We ran r2SCAN+rVV10 on CaY₂P (R-3m) and found that its resistivity × MFP, worst axis is 40.6 ×10⁻¹⁶ Ω m². When Mg₅Rh₆In (Immm) is calculated with DFT (r2SCAN), the resistivity × MFP, worst axis is 9.86 ×10⁻¹⁶ Ω m². When NbFeCo (Imma) is calculated with DFT (r2SCAN), the resistivity × MFP, worst axis is 12.5 ×10⁻¹⁶ Ω m² and the transport spin polarisation is 7 %. When La₂Ni₃IrGe₄ (P4mm) is calculated with DFT (r2SCAN), the resistivity × MFP, worst axis is 38.3 ×10⁻¹⁶ Ω m². We ran DFT (r2SCAN) on Y8RhAg2 (C2/m) and found that its resistivity × MFP, worst axis is 44.4 ×10⁻¹⁶ Ω m² and its transport spin polarisation is 24 %. We ran DFT (r2SCAN) on ZrV2Ru3 (P4/mmm) and found that its resistivity × MFP, worst axis is 16.4 ×10⁻¹⁶ Ω m². When Ti5NbRh4 (P4/mmm) is calculated with DFT (r2SCAN), the resistivity × MFP, worst axis is 40.6 ×10⁻¹⁶ Ω m². We ran DFT (r2SCAN) on Zr₂Au₆Zn (C2/m) and found that its resistivity × MFP, worst axis is 28.4 ×10⁻¹⁶ Ω m². We ran DFT (r2SCAN) on IrZnSn (P4/nmm) and found that its resistivity × MFP, worst axis is 16.3 ×10⁻¹⁶ Ω m². When SrLaPd₂In₄ (Amm2) is calculated with DFT (r2SCAN), the resistivity × MFP, worst axis is 21.0 ×10⁻¹⁶ Ω m². We ran DFT (r2SCAN) on Nb₅Zn (P4/mmm) and found that its resistivity × MFP, worst axis is 13.6 ×10⁻¹⁶ Ω m². We ran DFT (r2SCAN) on Ca₃Ni₂Al₇ (R-3m) and found that its resistivity × MFP, worst axis is 18.1 ×10⁻¹⁶ Ω m². When RhIr₂InB (P4/mmm) is calculated with DFT (r2SCAN), the resistivity × MFP, worst axis is 14.2 ×10⁻¹⁶ Ω m². We ran DFT (r2SCAN) on NiIrAu (P4/nmm) and found that its resistivity × MFP, worst axis is 19.0 ×10⁻¹⁶ Ω m². We ran DFT (r2SCAN) on La₂Ni₇Al₃ (P2/m) and found that its resistivity × MFP, worst axis is 17.1 ×10⁻¹⁶ Ω m². We ran DFT (r2SCAN) on Sc₃ZrIr (C2/m) and found that its resistivity × MFP, worst axis is 33.7 ×10⁻¹⁶ Ω m² and its transport spin polarisation is 2 %.